DFT results

Compound & Space group & Case & Functional & Remark & Result \\
\hline
Cd3Se2Te & I-4m2 & neutral oxygen interstitial (O_i), 30-atom host supercell & TM & - & calculated widest band gap in the vicinity of the Fermi level 0.510 eV; calculated highest occupied to lowest unoccupied eigenvalue gap 0.510 eV \\
MnNi14As & P4/mmm & neutral nickel vacancy (VNi) (site 5 of 5), 32-atom host supercell & HISS & - & total spin moment per cell 31.8 μB; highest spin moment of any atom 4.252 μB \\
ZrPdSn (11-20) & P63/mmc & 9.3 Å thin film & GGA-PBEsol & - & workfunction 4.46 eV \\
TiSn3S2Se6 & - & substitutional tellurium impurity at the sulfur site (TeS) (next to 2 Sn and 1 Ti) in a sheet, doped with 25% tellurium & GGA-PBEsol & - & density of electronic states g(E) within roughly 0.4 eV on either side of the Fermi level 0.227 states/eV per atom \\
Sr2LaRh & Cm & neutral interstitial rhodium (Rh_i), 36-atom host supercell & r²SCAN & - & density of electronic states g(E) within roughly 0.4 eV on either side of the Fermi level 0.714 states/eV per atom \\
Mg3Cd2ZnSe6 & P3m1 & Cl substituting for Se (next to 1 Mg and 3 Zn), 1 in 24 & r²SCAN & doubtful: the moment doesn't fit the electron count, so bands are partly filled on this k-mesh & total spin moment per cell 0.556 μB; highest spin moment of any atom 0.043 μB \\
Ru2AgCu3 & Amm2 & (010) surface, 6.3 Å film & GGA-PBEsol & - & density of electronic states g(E) within roughly 0.2 eV on either side of the Fermi level 1.163 states/eV per atom \\
Ti3CuAl2 (001) & P2/m & 13.7 Å thin film & r²SCAN+D3(BJ)-ATM & - & density of electronic states g(E) within roughly 0.2 eV on either side of the Fermi level 1.088 states/eV per atom \\